When Nb_Sn (site 1 of 2) in SnSi3C2Ge2 (Pm) (1 in 4) is calculated with PET-OMAD-S (machine-learned potential), the substitution energy is 0.30 eV. We ran HISS on the (001) face of Sc2Te3 (scandium(III) telluride) (Fddd) (6.1 Å film) and found that its calculated smallest direct gap is 1.762 eV. We ran rVV10 on a free-standing 2D crystal of Sn2VS5Se (Cm) (1 layer) and found that its mean distance to the nearest neighbour is 2.494 Å, its height between the outermost atoms is 3.203 Å, its lattice constant a is 3.631 Å and its lattice constant b is 19.24 Å. When intermetallic MgRh2In (Fm-3m) is calculated with PBEsol+DMFT, the largest lasting moment of a d shell in the paramagnet is 0.054 μB and the largest instantaneous moment of a d shell is 1.085 μB.